r2SCAN on HSE06 geometries gives an oxygen atom occupying a nitrogen lattice site next to an oxygen atom occupying a nitrogen lattice site in AlN (aluminum nitride) (charge +1, spin 1/2, about Cs symmetry, nucleus: Al with 4 N at 1.88 to 1.90 Å, 5.3 Å from the atom with the most spin) (remark: this charge is never the stable one; the isotropic part lacks core polarization) a ²⁷Al isotropic hyperfine coupling constant of 43.4 MHz and a ²⁷Al anisotropic hyperfine constant b (A∥ = a + 2b) of 2.13 MHz.
DFT-HSE06 gives a hafnium atom occupying an aluminum lattice site next to a lanthanum atom occupying an aluminum lattice site in sapphire (aluminum oxide) (charge 0, spin 1/2, about C3 symmetry, nucleus: Al with 6 O at 1.84 to 2.01 Å, 3.57 Å from the atom with the most spin, mean of 3 alike) (remark: the isotropic part lacks core polarization) a ²⁷Al isotropic hyperfine coupling constant of 2.92 MHz and a ²⁷Al anisotropic hyperfine constant b (A∥ = a + 2b) of 0.48 MHz.